Calculated properties

- ScGa$_{3}$InN$_{5}$ (Imm2): SevenNet-0 (machine-learned potential) enthalpy of formation -0.36 eV/atom
- Nb4Se5STe2 (P1): r²SCAN+D3(BJ) enthalpy of formation -0.91 eV/atom
- CdY$_{3}$N (Pmmm): PET-OMat-S (machine-learned potential) enthalpy of formation -0.81 eV/atom
- SrCaNBr (P63mc): GGA-PBEsol enthalpy of formation -1.47 eV/atom
- Cd$_{4}$SnTe$_{5}$ (I4/mmm): r²SCAN+SOC enthalpy of formation -0.37 eV/atom
- La$_{2}$OCl (R$\bar{3}$m): GGA-PBEsol enthalpy of formation -2.31 eV/atom
- Ba$_{2}$YAg$_{5}$S$_{6}$ (C2/m): WC (remark: doubtful: it includes the strain energy of another functional's geometry) enthalpy of formation -1.08 eV/atom
- Ru$_{2}$Ni (I4/mmm): r²SCAN enthalpy of formation 0.16 eV/atom